With PBEsol, we obtain for the band of the Si-H stretch of SiH bonded to Cl and two Si (one mode per cell) at the reacting site before the step Cl* + H* → HCl(g) (with both atoms from the first of two neighbouring top atoms that aren't dimerised (SiH-Cl and SiH-H); each site atom also has an outer H) on Si(001)-2×1 with adsorbed H on all spectator sites (2.4 nm² surface cell) a mean length of the stretching bonds of 1.511 Å.
With rev-vdW-DF2, we obtain for the band of the C-C stretch of CH bonded to two C and Hf (mixed with the rock of CH3 bonded to N; skeletal bend at Hf bonded to five C, two N and O; the lower in wavenumber of 2 such; one mode per cell) at the reacting site before the step O-Hf(C5H5)(NMe2)2* → O-HfH(C5H5)(NMe2)* + MeN=CH2 (earlier: HfCp(NMe2)3 binds at O-H and loses NMe2 as HNMe2) on (101)-oriented alpha-cristobalite SiO2 with 4.9 Q3 Si-OH surface sites per nm² (1.6 nm² surface cell) a mean length of the stretching bonds of 1.421 Å.